DFT results

formula, space group, system, functional, remark, result
double perovskite TaInBa2O6, -, N_{O}, r²SCAN with HSE06 band edges, -, transition level above valence band (0/-1) 1.95 eV; transition level below conduction band (0/-1) 3.93 eV
monoclinic HfO2, #14, C_{O}–F_{i} center, DFT-HSE06, C_O–F_i(+3) can rearrange into a lower defect; C_O–F_i(+1) can rearrange into a lower defect; C_O–F_i can rearrange into a lower defect, transition level above valence band (+3/+1) 2.87 eV; transition level below conduction band (+3/+1) 2.82 eV
CuBiO2, #11, Sn_{Bi}, DFT-HSE06, -, transition level above valence band (+1/0) 1.22 eV; transition level below conduction band (+1/0) 0.61 eV; transition level above valence band (0/-1) 1.27 eV; transition level below conduction band (0/-1) 0.56 eV
In3AsSe6, #2, H_{i}, r²SCAN+rVV10 with HSE06 band edges, -, transition level above valence band (+1/-1) 1.15 eV; transition level below conduction band (+1/-1) 0.26 eV